First-principles data

A neutral Ir-site vacancy (v_Ir) (site 1 of 2) in VIr3 (I4/mmm) (32-site supercell) was studied in r2SCAN, where its average outward displacement of the defect's nearest neighbors equals -0.030 Å and its displacement d_max of the most displaced host atom equals 0.059 Å.
Within PBE, a neutral Hf-site vacancy (VHf) (site 1 of 2) in Hf2GeSiO8 (I-4) (24-site supercell) is found to have an average outward displacement of the defect's nearest neighbors of 0.141 Å and a displacement d_max of the most displaced host atom of 0.287 Å.
Within PBE, a neutral Sc antisite on the In site (ScIn) in Y2ScInN4 (R3m) (32-atom simulation cell, -3.6% equibiaxial strain parallel to (0001)) is found to have an average outward displacement of the defect's nearest neighbors of -0.047 Å and a displacement d_max of the most displaced host atom of 0.055 Å.
A neutral Ga-site vacancy (VGa) (site 5 of 6) in Ga6Al2P7As (P3m1) (48-site supercell) was studied in r2SCAN, where its average outward displacement of the defect's nearest neighbors equals -0.157 Å and its displacement d_max of the most displaced host atom equals 0.314 Å.
Within PBEsol, a neutral Ta-site vacancy (VTa) in TiTaAlC (P-3m1) (32-site supercell) is found to have an average outward displacement of the defect's nearest neighbors of -0.005 Å and a displacement d_max of the most displaced host atom of 0.062 Å.
A neutral Al antisite on the In site (AlIn) in In2GaAlO6 (P-6m2) (30-site supercell) was studied in PBE, where its average outward displacement of the defect's nearest neighbors equals -0.195 Å and its displacement d_max of the most displaced host atom equals 0.197 Å.
Within PBE, a neutral Sc-site vacancy (VSc) (site 1 of 3) in Sc3InAlN5 (Imm2) (30-site supercell) is found to have an average outward displacement of the defect's nearest neighbors of 0.175 Å and a displacement d_max of the most displaced host atom of 0.196 Å.
A neutral Al-site vacancy (VAl) in ScAlN2 (P3m1) (36-site supercell) was studied in PBEsol, where its average outward displacement of the defect's nearest neighbors equals 0.309 Å and its displacement d_max of the most displaced host atom equals 0.395 Å.
A neutral Al vacancy (site 4 of 4) in kyanite (Al2SiO5) (P-1) (32-atom cell) was studied in r2SCAN, where its average outward displacement of the defect's nearest neighbors equals 0.137 Å and its displacement d_max of the most displaced host atom equals 0.201 Å.
A neutral Si-site vacancy (VSi) (site 8 of 8) in GeSi2 (P3m1) (36-site supercell) was studied in LDA, where its average outward displacement of the defect's nearest neighbors equals -0.306 Å and its displacement d_max of the most displaced host atom equals 0.583 Å.
A neutral As-on-In antisite in InAlPAs (R3m) (28-atom cell) was studied in PBE, where its average outward displacement of the defect's nearest neighbors equals 0.005 Å and its displacement d_max of the most displaced host atom equals 0.187 Å.
Within PBE+D3(BJ), a neutral Te-site vacancy (VTe) in ZrSeTe (P3m1) (27-site supercell) is found to have an average outward displacement of the defect's nearest neighbors of 0.271 Å and a displacement d_max of the most displaced host atom of 0.277 Å.
Within PBE, a neutral vanadium-site vacancy (v_V) (15-fold site) in hexagonal V5Si3 (32-site supercell) is found to have an average outward displacement of the defect's nearest neighbors of -0.001 Å and a displacement d_max of the most displaced host atom of 0.239 Å.
Within PBE+D3(BJ), a neutral S-site vacancy (VS) (site 3 of 4) in W3MoS8 (Imm2) (24-site supercell) is found to have an average outward displacement of the defect's nearest neighbors of -0.044 Å and a displacement d_max of the most displaced host atom of 0.052 Å.
A neutral Sc vacancy in YScCo4B4 (P4/mmm) (40-atom cell) was studied in PBE, where its average outward displacement of the defect's nearest neighbors equals -0.023 Å and its displacement d_max of the most displaced host atom equals 0.068 Å.
A neutral Mg-on-Sr antisite in SrMg2Bi2 (P-3m1) (30-atom cell) was studied in r2SCAN, where its average outward displacement of the defect's nearest neighbors equals -0.132 Å and its displacement d_max of the most displaced host atom equals 0.133 Å.
A neutral Si vacancy (site 2 of 2) in NbSiC2 (P3m1) (32-atom cell) was studied in PBEsol, where its average outward displacement of the defect's nearest neighbors equals 0.297 Å and its displacement d_max of the most displaced host atom equals 0.304 Å.
Within PBE+D3(BJ), a neutral Br-site vacancy (VBr) in HfNBr (Pmmn) (24-site supercell) is found to have an average outward displacement of the defect's nearest neighbors of 0.022 Å and a displacement d_max of the most displaced host atom of 0.107 Å.
Within PBEsol, a neutral Se-site vacancy (VSe) (site 1 of 2) in Cd5S3Se2 (R3m) (30-site supercell) is found to have an average outward displacement of the defect's nearest neighbors of -0.453 Å and a displacement d_max of the most displaced host atom of 0.517 Å.
Within PBE, a neutral Si-site vacancy (VSi) (site 2 of 3) in Si4GeSn3 (Cm) (32-site supercell) is found to have an average outward displacement of the defect's nearest neighbors of -0.230 Å and a displacement d_max of the most displaced host atom of 0.458 Å.
A neutral Pt-site vacancy (VPt) in TiPtSi (F-43m) (24-site supercell) was studied in PBE, where its average outward displacement of the defect's nearest neighbors equals -0.138 Å and its displacement d_max of the most displaced host atom equals 0.281 Å.
A neutral Rh-site vacancy (VRh) in Ru3Rh (P-6m2) (36-site supercell) was studied in r2SCAN, where its average outward displacement of the defect's nearest neighbors equals -0.026 Å and its displacement d_max of the most displaced host atom equals 0.035 Å.
Within PBEsol, a neutral Ge-site vacancy (VGe) (site 2 of 5) in SnSi4Ge5 (Cm) (30-site supercell) is found to have an average outward displacement of the defect's nearest neighbors of -0.613 Å and a displacement d_max of the most displaced host atom of 2.059 Å.
A neutral Y-site vacancy (VY) (site 2 of 2) in YScInN3 (Cmmm) (24-site supercell) was studied in PBE, where its average outward displacement of the defect's nearest neighbors equals 0.112 Å and its displacement d_max of the most displaced host atom equals 0.167 Å.